DFT results

When an O atom (bonded to 1 In and 2 Ga; 3.62 Å from the defect) at interstitial H (charge +1; as a hydroxyl; nearest metals Ga at 2.4 Å, Zn at 2.6 Å, Ga at 2.6 Å, Ga at 3.1 Å and Zn at 3.1 Å) in InGaZnO4 in the amorphous phase is calculated with LAK on r2SCAN geometries (remark: such values missed their lab check; a learned potential made the glass), the ¹⁷O NMR quadrupolar coupling parameter C_Q is 3.79 MHz.